wurtzite Zn0.67Mg0.33O doped with Y (4.17% of cation sites), charge-compensated by cation vacancies (2.08% of cation sites), zero pressure, one Zn29Mg16Y2O48 SQS, single-domain state
functional: GGA-PBEsol
remark: the same calculation in r2SCAN+rVV10 missed its lab check
piezoelectric coefficient d33: 20.2 pm/V
piezoelectric coefficient d31: -8.4 pm/V
piezoelectric coefficient d15: -9.7 pm/V
effective piezoelectric coefficient d33,f of a clamped film along c: 10.19 pm/V

gas-phase reaction HI → H + I
functional: a collision-limit estimate on CCSD(T)//PBE0-D3(BJ) with Lindemann falloff
remark: not checked against measurements
upper-limit log10 k (k in s⁻¹) at 300 °C with 100 Pa of N2 as bath gas: -19.5

single gas-phase pair of neutral B and N atoms, lowest state found, E(AB) − E(A) − E(B)
functional: scalar-relativistic MP2
remark: not checked against measurements
interaction energy at a separation of 0.3 Å: 376.8 eV
interaction energy at a separation of 0.35 Å: 262.9 eV
interaction energy at a separation of 0.4 Å: 191.2 eV
interaction energy at a separation of 0.45 Å: 143.9 eV
interaction energy at a separation of 0.5 Å: 111.0 eV
interaction energy at a separation of 0.6 Å: 66.66 eV

the aqueous oxidation of the Si-H bond of Si(OSiH3)3-H (a cluster model of silicon's native oxide) by H2O2 with NH3, 3 further explicit waters, etchant at 1 mol/L, its parts already together, multistep oxidation
functional: ωB97M-V/C-PCM//B3LYP-D4
remark: this method missed its lab check
Gibbs free energy barrier at 25 °C (largest rise from the reactants or any preceding minimum): 92.7 kJ mol⁻¹
log10(k_Eyring/s⁻¹) per bond at 25 °C with 1 mol/L pre-associated etchant: -3.4

bare W(110) surface, reaction Hf(NMe2)4 → Hf(NMe2)3* + NMe2* (Hf(NMe2)4 = tetrakis(dimethylamido)hafnium) at a full inhibitor layer of HCOOH (bound by HCOOH → CHO2* + ½ H2; 7.4 per nm²), less one molecule per cell,, 1.48 nm² surface unit cell, gas-phase pressure of 10 Pa
functional: transition-state theory on r2SCAN+rVV10
remark: not checked against measurements; the inhibitors move aside, over an unknown barrier; with estimated vibrations
log10 of the first-order pre-exponential factor for reaction of the adsorbed species in s⁻¹ at 250 °C: 8.2
log10[k(250 °C)/s⁻¹] for the adsorbed precursor state reacting: -6.9

Al(CH2CHCH2)(CH3) adsorbed on the Al/Ni-terminated NiAl(110) surface
functional: RPBE//rev-vdW-DF2
remark: the same calculation in rev-vdW-DF2 missed its lab check
formation energy E_f with respect to solid aluminum and gaseous CH4 and H2: 3.81 eV

transition state of the gas-phase reaction Ru(C6H6) + Si(OH)(NH2)3 → RuH(OSi(NH2)3)(C6H6), singlet path; second reactant: a molecular model of a silanol on nitride; surface modeled: silicon nitride
functional: ωB97X-D3(BJ)
remark: another of the model's groups binds in the highest saddle, which may lie too low
length of the breaking H–O bond: 1.20 Å
order of the breaking hydrogen-oxygen bond from Mayer analysis: 0.46
bond-forming Ru···H distance: 1.71 Å
Mayer bond index for the forming Ru-H bond: 0.50
bond-forming Ru···O distance: 2.24 Å
Mayer bond index for the forming Ru-O bond: 0.30

Ga-Zn-O in the amorphous phase (Ga:Zn at. ratio 2:1), Zn atom (bonded to 4 O at 1.91 to 2.09 Å), pristine, quenched model 1
functional: LAK on r2SCAN geometries
remark: such values missed their lab check; a learned potential made the glass
nuclear quadrupole coupling constant C_Q of ⁶⁷Zn: 27.8 MHz

single gas-phase pair of neutral Pd and Ag atoms, lowest state found, E(AB) − E(A) − E(B)
functional: scalar-relativistic CCSD(T)
remark: not checked against measurements
interaction energy at a separation of 1.8 Å: 5.979 eV
interaction energy at a separation of 2 Å: 1.584 eV

an isolated pair of neutral Ca and Mn atoms, lowest electronic state found, relative to the separate atoms
functional: scalar-relativistic CCSD(T)
remark: not checked against measurements
interaction energy at a separation of 0.25 Å: 5921.9 eV
interaction energy at a separation of 0.3 Å: 3843.8 eV
interaction energy at a separation of 0.35 Å: 2575.2 eV
interaction energy at a separation of 0.4 Å: 1791.9 eV
interaction energy at a separation of 0.45 Å: 1295.3 eV
interaction energy at a separation of 0.5 Å: 967.0 eV

polar o-phase of ZrO2 (Pca2₁), (111)-oriented film under +2% epitaxial (biaxial) strain, coherent switching by the shift-across (SA) path through Pbcm
functional: HSE06 on r2SCAN+rVV10 geometries
remark: not checked against measurements
ferroelectric switching barrier: 182.6 meV per formula unit

monoclinic HfO2 in No. 14, fluorine–fluorine complex (F_O–F_O), ground-state configuration in each charge state
functional: DD-r2SCAN
remark: not checked against measurements
relaxation volume ΔV_rel of the -1 charge state, Fermi energy at the valence band edge: -0.9 Å3
relaxation volume at charge -1, Fermi level at the bottom of the conduction band: -2.1 Å3

interstitial F in amorphous In-Ga-Zn oxide (In:Ga:Zn = 1:4:1), at a site where it rests at charge -1 as a fluoride ion, with F bonded to Ga at 1.91 Å, In at 2.20 Å, Fermi level at the conduction band minimum, against ½F2
functional: r²SCAN
remark: a learned potential made the glass; not checked against measurements; one site in one model
E_f (q = -1): -2.93 eV

a-InGaZnO (In:Ga:Zn = 1:3:2), O atom (neighbours Ga at 1.82 Å (which has 4 O), Zn at 1.94 Å (4 O), Zn at 1.98 Å (4 O); 2.89 Å from the defect) at an O vacancy (charge +2; the missing O was bonded to 3 Ga; nearest metals Ga at 2.3 Å, Ga at 2.6 Å, Ga at 2.8 Å, Ga at 2.8 Å and Zn at 2.9 Å), 1 eV broadening applied, energy calibrant: measured ZnO peak
functional: r2SCAN with half a core hole
remark: such values missed their lab check; a learned potential made the glass
E_onset (O K-edge, σ = 0.25 Mb): 532.14 eV
absorption-weighted mean photon energy ⟨E⟩ at the O K edge from 528 to 548 eV: 538.88 eV
X-ray absorption peak energy Ep (O K edge, 1st of 4 peaks): 535.0 eV
O K-edge absorption peak energy (2nd of 4 peaks): 536.4 eV
oxygen K-edge NEXAFS peak position (3rd peak out of 4): 543.0 eV
photon energy of the 4th of 4 absorption maxima at the oxygen K edge: 544.8 eV

CH3CH(CH3)OH(a) → CH3CH(CH3)O(a) + H(a) on the Si-terminated (111) face of TiSi2, Strukturbericht C54
functional: optB88-vdW//rev-vdW-DF2
remark: not checked against measurements
energy change of the surface reaction, each species adsorbed on its own: -0.87 eV

Pb2ZrTiO6 (lead zirconium titanium oxide) in No. 160, nitrogen in an interstitial position (N_i)
functional: DD-RSH-CAM
remark: the guest may have taken a host atom's site
shortest N–Ti separation, defect charge -3: 1.84 Å

an O vacancy in amorphous InGaZnO4 of low density (5.53 g/cm³), 168-atom sample no. 4, Fermi level at the conduction band minimum, against ½O2
functional: HSE06 (relaxed in HSE06)
remark: a learned potential made the glass; not checked against measurements
lowest defect formation energy over all sites, charge state 0: 2.21 eV

C(ads) on TiSi(210) (Si termination, cell axes b < c < a)
functional: rev-vdW-DF2
remark: the surface itself rearranges
adsorbate net charge from Bader charge analysis: -2.01 e
Δφ on adsorption at 0.97 nm² per adsorbate: -0.09 eV
ω_max of the adsorbate (harmonic): 859 cm⁻¹

gas-phase reaction CuCp(PEt3) → CuCp + PEt3
functional: a collision-limit estimate on CCSD(T)//PBE0-D3(BJ)
remark: not checked against measurements
log10 of the upper limit to the high-pressure-limit rate constant (s⁻¹) at 200 °C: -9.1
log10 of the upper limit to the high-pressure-limit rate constant (s⁻¹) at 300 °C: -4.3
log10 of the upper limit to the high-pressure-limit rate constant (s⁻¹) at 400 °C: -1.0

acid hydrolysis of the Ge–F bond in [GeF4–F]⁻ by H3O⁺ in aqueous solution, 1 M etchant, 3 more waters treated explicitly, associative channel
functional: r2SCAN-D4/SMD//B3LYP-D4
remark: this method missed its lab check
Gibbs free energy of the reactant complex relative to the separated reactants at 25 °C: 20.8 kJ mol⁻¹
G(adduct intermediate) − G(separated reactants) at 25 °C: -3.5 kJ mol⁻¹
Gibbs free energy ΔG at 25 °C of the second transition state, involving cleavage of the Ge–F bond and 2 hydrogen transfers, referenced to infinitely separated reactants: 49.4 kJ mol⁻¹
free energy of the product complex with respect to the isolated reactants at 25 °C: 9.9 kJ mol⁻¹

In-Zn-O in the amorphous phase (In:Zn at. ratio 1:2), In atom (bonded to 5 O; 3.16 Å from the defect) at an O vacancy holding one H (charge +1; as H on metal; the missing O was bonded to 1 In and 2 Zn; nearest metals Zn at 1.9 Å, In at 2.0 Å, Zn at 2.0 Å, In at 3.2 Å and Zn at 3.3 Å)
functional: r²SCAN
remark: not checked against measurements; a learned potential made the glass; without the cell's charged background, about 0.2 eV higher per unit of positive charge; with the core hole its sign may differ
In 1s XPS binding energy shift (initial-state approximation) referenced to the mean of all In sites in the defect-free film: 0.26 eV
initial-state chemical shift of the In 1s XPS binding energy from the same atom's defect-free value: 0.01 eV

gas-phase dissociation AlCl2(NEt2) → AlCl2 + NEt2
functional: ωB97M-V//ωB97X-D3(BJ)
remark: not checked against measurements
bond dissociation energy (BDE) at 0 K: 4.01 eV

beta-Ga2O3 in C2/m, Cu on Ga's site, charge -1, spin 1/2, on the Ga site with 6 O at a mean 2.00 Å, about C1 symmetry, nucleus: O with 2 Ga at 1.80 to 1.89 Å and 1 Cu at 2.05 Å, 2.05 Å from the atom with the most spin
functional: r2SCAN on HSE06 geometries
atomic spin population (Voronoi partitioning): 0.038 electrons

a-Al2O3 slab with 7.2 surface OH per nm², reaction [C2H3O2]* + AlMe3 → Me* + [C2H3O2]AlMe2* (AlMe3 = trimethylaluminium) at a full inhibitor layer of acetic acid (bound by AcOH + OH* → C2H3O2* + H2O; 5.4 per nm²), less one molecule per cell,, 1.11 nm² surface unit cell, gas-phase pressure of 10 Pa
functional: transition-state theory on HSE06-D3(BJ)//r2SCAN+rVV10
remark: not checked against measurements; a chelated product may be lower; one patch of a glass that a learned potential made; other bonds change too; the product can fall back, so it assumes a further step that takes 1 s; the reference layer relaxed to a lower form; the slab has a lower form; with estimated vibrations
base-10 logarithm of the per-site net rate in s⁻¹ at 150 °C, assuming no competing reactions: -13.9
base-10 logarithm of the per-site net rate in s⁻¹ at 250 °C, assuming no competing reactions: -12.4
base-10 logarithm of the per-site net rate in s⁻¹ at 350 °C, assuming no competing reactions: -12.9

zinc-blende SiGe in F-43m, Hg on Si's site, an ordered alloy, in its lowest form at each charge
functional: DD-r2SCAN
remark: the spin is unsure; not checked against measurements
acceptor ionization energy (0/1-): 0.34 eV
pressure coefficient of ε(0/-1) − EV: -1 meV/GPa
pressure coefficient of the depth of the (0/-1) charge transition level below the conduction band edge: -16 meV/GPa

charge-compensated Sc-doped tetragonal HfO2 (P42/nmc) with Sc on 6.25% of cation sites and vacancies on 1.56% of O sites, cell and ions relaxed to zero stress, single Hf30Sc2O63 SQS cell
functional: r²SCAN
remark: not checked against measurements; the tetragonal cell has distorted in this method
shortest axis of the pseudocubic unit cell: 5.064 Å
intermediate-length cell edge in the pseudocubic setting: 5.093 Å
long-axis lattice parameter of the pseudocubic cell: 5.182 Å

a-InGaZnO (In:Ga:Zn = 1:3:6), Zn atom (bonded to 4 O; to 5 O without the defect; 2.25 Å from the defect) at an O vacancy holding one H (charge +1; as H on metal; the missing O was bonded to 2 Ga and 1 Zn; nearest metals Ga at 1.8 Å, Zn at 2.3 Å, Ga at 2.3 Å, Zn at 3.1 Å and Ga at 3.1 Å)
functional: HSE06 on r2SCAN geometries
remark: such values missed their lab check; a learned potential made the glass
nuclear quadrupole coupling constant C_Q of ⁶⁷Zn: 22.2 MHz

near-interface O vacancy in HfO2/Si(001), amorphous HfO2 side, 3.8 Å from Si/HfO2 interface 1 at the upper Si(001) face, site coordinated to 4 Hf
functional: TASK
remark: one site in one model; one charge is only metastable; the same calculation in HSE06 missed its lab check
trap energy ET − EV for the +1/0 transition, referenced to the Si valence band: 1.59 eV

amorphous SiO2 with an areal OH density of 4.1 groups/nm², reaction O-H* + (O)2Hf(NEtMe)2* → (O)3Hf(NEtMe)* + HNEtMe (later ligand exchange; following O-H* + Hf(NEtMe)4 → O-Hf(NEtMe)3* + HNEtMe and then O-H* + O-Hf(NEtMe)3* → (O)2Hf(NEtMe)2* + HNEtMe; the grafted Hf is bonded to two O of the surface), surface supercell of 1.45 nm²
functional: HSE06-D3(BJ)//r2SCAN+rVV10
remark: not checked against measurements; may be largely strain; one patch of a glass that a learned potential made
ΔE_rxn (separated products): 0.38 eV
E_rxn, adsorbed final state, no desorption: -0.68 eV
desorption energy E_des (gaseous product): 1.06 eV

dissociation of BHOC(CF3)(CHC(CF3)(O))* into hfac* and BH* on the Ir(111) surface, hfac: hexafluoroacetylacetonate
functional: harmonic transition-state theory on rev-vdW-DF2
remark: this method missed its lab check on barriers
log₁₀ of the forward rate constant kf (s⁻¹) at 200 °C: 3.9
log₁₀ of the forward rate constant kf (s⁻¹) at 300 °C: 5.4
log₁₀ of the forward rate constant kf (s⁻¹) at 400 °C: 6.5
log10 of the reverse rate constant in s⁻¹ at 300 °C, per site at unit coverages: 5.9

gas-phase protolysis Ru(EtCp)2 + HCl → Ru(EtCp)Cl + EtCpH, EtCpH: 1-ethylcyclopentadiene
functional: PBE0-D3(BJ)//ωB97X-D3(BJ)
remark: the same calculation in ωB97M-V missed its lab check on transition metals' reaction enthalpies
molar reaction enthalpy ΔrH at T = 298 K: 189.5 kJ mol⁻¹

the aqueous equilibrium [Ga(H2O)6]³⁺ + CH4N2O ⇌ [Ga(CH4N2O)(H2O)5]³⁺ + H2O, ligand, in any protonation state: urea
functional: LC-ωPBE-D3(BJ)/SMD//B3LYP-D4 with no outer waters
remark: the same calculation in ωB97M-V/SMD missed its lab check; the method's mean absolute error on like measurements is 8.8 log units
log stability constant (log₁₀ K) at 25 °C: 3.0